DFT results

## Sc2InY3Al6N12 (P31m)
PET-OMAD-S+D3(BJ) (machine-learned potential) results
highest zone-centre vibration of the computed cell: 794.2 cm⁻¹
energy of mixing from InYAl2N4 and ScYAl2N4 in the P3m1 structure: 4.864 meV/atom

## HfTiS6, sheet
r2SCAN results
highest zone-centre vibration of the computed cell: 578.8 cm⁻¹
energy of mixing from HfS3 and TiS3 as such sheets: 9.940 meV/atom

## 3C-silicon carbide
LDA results
highest zone-centre vibration of the computed cell: 829.6 cm⁻¹

## Pb3SiGe4 (P-43m)
PET-MAD-S 1.6 (machine-learned potential) results
highest zone-centre vibration of the computed cell: 328.0 cm⁻¹
energy of mixing from SiGe and PbGe in the F-43m structure: 39.30 meV/atom

## BaPbLaPO6 (F-43m)
MACE-MPA-0 (machine-learned potential) results
highest zone-centre vibration of the computed cell: 696.7 cm⁻¹

## Y3In2Ga3N8 (Cm)
PBEsol results
highest zone-centre vibration of the computed cell: 606.5 cm⁻¹
hole mass (harmonic mean over directions): 1.385 m_e

## ZnCd2S3 (Cmc21)
PBEsol results
highest zone-centre vibration of the computed cell: 316.0 cm⁻¹
energy of mixing from ZnS and CdS in the P63mc structure: 2.939 meV/atom

## ordered Na0.5Li0.5H (P4/mmm)
PBE results
highest zone-centre vibration of the computed cell: 1012 cm⁻¹

## ordered AlAs0.5P0.5 (P-4m2)
PBEsol results
highest zone-centre vibration of the computed cell: 413.6 cm⁻¹
energy of mixing from AlP and AlAs in the F-43m structure: 7.040 meV/atom

## Cd2ZnSeTe2 (Imm2)
LDA results
highest zone-centre vibration of the computed cell: 190.1 cm⁻¹

## Mg2YLu3 (C2)
PET-MAD-S 1.6 (machine-learned potential) results
highest zone-centre vibration of the computed cell: 208.6 cm⁻¹
energy of mixing from MgY2 and MgLu2 in the R32 structure: 9.647 meV/atom

## Si3C (Fmm2)
MEAM (force field) results
remark: doubtful: it relaxed to a cell whose proportions differ from the given one's by over 8%
highest zone-centre vibration of the computed cell: 940.4 cm⁻¹
energy of mixing from Si and C in the I4/mmm structure: 197.3 meV/atom